DFT results

1. V3S4 in P63/m: r2SCAN a-axis thermal pressure coefficient at 300 K 1.9 MPa/K, temperature derivative of thermal pressure in the b direction at 300 K 1.9 MPa/K, temperature derivative of thermal pressure in the c direction at 300 K 2.2 MPa/K
2. Sc4Ba3O9 in R-3: r2SCAN a-axis thermal pressure coefficient at 300 K 4.1 MPa/K, temperature derivative of thermal pressure in the b direction at 300 K 4.1 MPa/K, temperature derivative of thermal pressure in the c direction at 300 K 3.9 MPa/K